Task: estimate the DFT (r2SCAN) result for tetragonal Ga₃Au₄AgY₂ (space group #115).
Answer: DOS(EF) (with SOC) 0.48 per eV per atom

Task: estimate the DFT (r2SCAN) result for tetragonal NbHfBa₂N₄ (space group #99).
Answer: DOS(EF) (with SOC) 0.49 per eV per atom

Task: estimate the DFT (r2SCAN) result for TbAuGe (space group P63mc).
Answer: DOS(EF) (with SOC) 0.13 per eV per atom

Task: estimate the r²SCAN+rVV10 result for monoclinic La₅Sb₂ (space group #15).
Answer: DOS(EF) (with SOC) 0.73 per eV per atom